{"compound": "fcc Ir", "space_group": "Fm-3m", "system": "-3% biaxial strain in the (001) plane", "method": "optB88-vdW", "ρ_0λ within the basal plane [10⁻¹⁶ Ω m²]": 3.804, "(ρλ)_c [10⁻¹⁶ Ω m²]": 3.257, "E_strain [meV per atom]": 52.55, "average in-plane normal stress (+ tensile, − compressive) [GPa]": -20.37}
{"compound": "AlRu", "space_group": "P-6m2, hexagonal", "method": "WC", "ρ_0λ within the basal plane [10⁻¹⁶ Ω m²]": 11.70, "(ρλ)_c [10⁻¹⁶ Ω m²]": 4.731}
{"compound": "AlB2-type VB2", "system": "15 GPa", "method": "GGA-PBEsol", "ρ_0λ within the basal plane [10⁻¹⁶ Ω m²]": 7.297, "(ρλ)_c [10⁻¹⁶ Ω m²]": 6.160}
{"compound": "kotulskite (PdTe)", "space_group": "P6_3/mmc, hexagonal", "system": "+1.5% biaxial strain in (0001), no Poisson relaxation", "method": "GGA-PBEsol", "ρ_0λ within the basal plane [10⁻¹⁶ Ω m²]": 11.62, "(ρλ)_c [10⁻¹⁶ Ω m²]": 7.103, "E_strain [meV per atom]": 7.560, "average in-plane normal stress (+ tensile, − compressive) [GPa]": 3.667}
{"compound": "TiNb2N3", "space_group": "P-6m2", "method": "r²SCAN", "ρ_0λ within the basal plane [10⁻¹⁶ Ω m²]": 14.98, "(ρλ)_c [10⁻¹⁶ Ω m²]": 115.2, "ν (Hill average)": 0.236, "longitudinal sound speed in the polycrystalline material [km s⁻¹]": 8.872, "aggregate shear-wave velocity V_S [km s⁻¹]": 5.213, "Debye temperature derived from elastic moduli [K]": 786.1}
{"compound": "fcc Ti", "system": "+1.6% biaxial strain in (111), no Poisson relaxation", "method": "r²SCAN", "ρ_0λ within the basal plane [10⁻¹⁶ Ω m²]": 6.144, "(ρλ)_c [10⁻¹⁶ Ω m²]": 6.349, "E_strain [meV per atom]": 7.338, "average in-plane normal stress (+ tensile, − compressive) [GPa]": 4.035}
{"compound": "hcp Tc", "space_group": "P6_3/mmc, hexagonal", "method": "GGA-PBEsol", "ρ_0λ within the basal plane [10⁻¹⁶ Ω m²]": 5.507, "(ρλ)_c [10⁻¹⁶ Ω m²]": 3.826}
{"compound": "Hf2CP", "space_group": "R3m, rhombohedral", "method": "GGA-PBEsol", "ρ_0λ within the basal plane [10⁻¹⁶ Ω m²]": 19.24, "(ρλ)_c [10⁻¹⁶ Ω m²]": 13.31}
{"compound": "TiTaSi", "space_group": "P3m1, trigonal", "method": "PW91", "ρ_0λ within the basal plane [10⁻¹⁶ Ω m²]": 9.690, "(ρλ)_c [10⁻¹⁶ Ω m²]": 73.10}
{"compound": "AlB2-type MgB2", "space_group": "P6/mmm, hexagonal", "system": "uniaxial strain ε = +0.8% along [0001]", "method": "GGA-PBE", "ρ_0λ within the basal plane [10⁻¹⁶ Ω m²]": 8.391, "(ρλ)_c [10⁻¹⁶ Ω m²]": 11.13, "E_strain [meV per atom]": 0.521, "stress along the uniaxial loading direction (positive for tension) [GPa]": 1.930}
{"compound": "SnInAg2", "space_group": "P4/mmm, tetragonal", "method": "r²SCAN", "ρ_0λ within the basal plane [10⁻¹⁶ Ω m²]": 8.962, "(ρλ)_c [10⁻¹⁶ Ω m²]": 10.77}
{"compound": "Heusler LiPd2Ge", "space_group": "Fm-3m", "system": "-3% uniaxial strain along [001]", "method": "GGA-PBEsol", "ρ_0λ within the basal plane [10⁻¹⁶ Ω m²]": 7.511, "(ρλ)_c [10⁻¹⁶ Ω m²]": 8.701, "stress along the uniaxial loading direction (positive for tension) [GPa]": -0.051}
{"compound": "Al", "system": "(001)-plane biaxial strain: +0.75%", "method": "r²SCAN", "ρ_0λ within the basal plane [10⁻¹⁶ Ω m²]": 5.222, "(ρλ)_c [10⁻¹⁶ Ω m²]": 5.476}
{"compound": "hexagonal SnPt", "method": "r²SCAN", "ρ_0λ within the basal plane [10⁻¹⁶ Ω m²]": 8.595, "(ρλ)_c [10⁻¹⁶ Ω m²]": 16.21}
{"compound": "tetragonal TiH2", "system": "2.5 GPa", "method": "r²SCAN", "ρ_0λ within the basal plane [10⁻¹⁶ Ω m²]": 16.53, "(ρλ)_c [10⁻¹⁶ Ω m²]": 14.67}
{"compound": "TiAg", "space_group": "P4/nmm", "method": "r²SCAN", "ρ_0λ within the basal plane [10⁻¹⁶ Ω m²]": 11.71, "(ρλ)_c [10⁻¹⁶ Ω m²]": 20.44}
{"compound": "Nb2C", "space_group": "P-3m1", "method": "r²SCAN", "ρ_0λ within the basal plane [10⁻¹⁶ Ω m²]": 26.96, "(ρλ)_c [10⁻¹⁶ Ω m²]": 22.88}
{"compound": "hexagonal close-packed Mg", "method": "PW91", "ρ_0λ within the basal plane [10⁻¹⁶ Ω m²]": 9.784, "(ρλ)_c [10⁻¹⁶ Ω m²]": 8.797}
{"compound": "CuNb", "space_group": "I4_1/amd, tetragonal", "method": "GGA-PBEsol", "ρ_0λ within the basal plane [10⁻¹⁶ Ω m²]": 11.26, "(ρλ)_c [10⁻¹⁶ Ω m²]": 5.122}
{"compound": "Zr2CN", "space_group": "R3m, rhombohedral", "method": "r²SCAN", "ρ_0λ within the basal plane [10⁻¹⁶ Ω m²]": 17.64, "(ρλ)_c [10⁻¹⁶ Ω m²]": 15.43}
{"compound": "Mo2Ta", "space_group": "I4/mmm, tetragonal", "method": "r²SCAN", "ρ_0λ within the basal plane [10⁻¹⁶ Ω m²]": 8.751, "(ρλ)_c [10⁻¹⁶ Ω m²]": 10.63}
{"compound": "TaWN2", "space_group": "P3m1, trigonal", "method": "GGA-PBEsol", "ρ_0λ within the basal plane [10⁻¹⁶ Ω m²]": 8.706, "(ρλ)_c [10⁻¹⁶ Ω m²]": 11.28}
{"compound": "MoWBSi", "space_group": "P3m1, trigonal", "method": "r²SCAN", "ρ_0λ within the basal plane [10⁻¹⁶ Ω m²]": 10.51, "(ρλ)_c [10⁻¹⁶ Ω m²]": 7.973}
{"compound": "rock-salt HfN", "system": "+3% uniaxial deformation along [001], cell otherwise fixed", "method": "GGA-PBEsol", "ρ_0λ within the basal plane [10⁻¹⁶ Ω m²]": 6.503, "(ρλ)_c [10⁻¹⁶ Ω m²]": 6.985, "E_strain [meV per atom]": 17.78, "stress along the uniaxial loading direction (positive for tension) [GPa]": 15.87}
{"compound": "rock-salt TiN", "space_group": "Fm-3m", "system": "-1% uniaxial strain along [111]", "method": "RPBE", "ρ_0λ within the basal plane [10⁻¹⁶ Ω m²]": 6.148, "(ρλ)_c [10⁻¹⁶ Ω m²]": 6.051, "E_strain [meV per atom]": 1.235, "stress along the uniaxial loading direction (positive for tension) [GPa]": -4.009}
{"compound": "white tin (Sn)", "system": "(001)-plane biaxial strain: +2.4%", "method": "WC", "ρ_0λ within the basal plane [10⁻¹⁶ Ω m²]": 7.635, "(ρλ)_c [10⁻¹⁶ Ω m²]": 9.183, "average in-plane normal stress (+ tensile, − compressive) [GPa]": 1.951}
{"compound": "AuHf2", "space_group": "I4/mmm, tetragonal", "system": "(001)-plane biaxial strain: +0.8%", "method": "GGA-PBEsol", "ρ_0λ within the basal plane [10⁻¹⁶ Ω m²]": 18.90, "(ρλ)_c [10⁻¹⁶ Ω m²]": 22.20, "E_strain [meV per atom]": 1.223, "average in-plane normal stress (+ tensile, − compressive) [GPa]": 1.122}
{"compound": "In", "space_group": "I4/mmm, tetragonal", "method": "DFT-LDA", "ρ_0λ within the basal plane [10⁻¹⁶ Ω m²]": 6.870, "(ρλ)_c [10⁻¹⁶ Ω m²]": 7.514}
{"compound": "fcc La", "space_group": "Fm-3m", "system": "+2% biaxial strain in the (001) plane, other dimensions held", "method": "r²SCAN", "ρ_0λ within the basal plane [10⁻¹⁶ Ω m²]": 8.394, "(ρλ)_c [10⁻¹⁶ Ω m²]": 8.403, "average in-plane normal stress (+ tensile, − compressive) [GPa]": 0.860}
{"compound": "WSiC2", "space_group": "P3m1, trigonal", "method": "r²SCAN", "ρ_0λ within the basal plane [10⁻¹⁶ Ω m²]": 16.68, "(ρλ)_c [10⁻¹⁶ Ω m²]": 19.29}
{"compound": "RuTaGe", "space_group": "P4/nmm, tetragonal", "method": "r²SCAN", "ρ_0λ within the basal plane [10⁻¹⁶ Ω m²]": 11.44, "(ρλ)_c [10⁻¹⁶ Ω m²]": 12.61, "ν (Hill average)": 0.335, "longitudinal sound speed in the polycrystalline material [km s⁻¹]": 4.809, "aggregate shear-wave velocity V_S [km s⁻¹]": 2.395, "Debye temperature derived from elastic moduli [K]": 318.1}
{"compound": "NiAs-type RhTe", "method": "GGA-PBEsol", "ρ_0λ within the basal plane [10⁻¹⁶ Ω m²]": 11.37, "(ρλ)_c [10⁻¹⁶ Ω m²]": 7.958}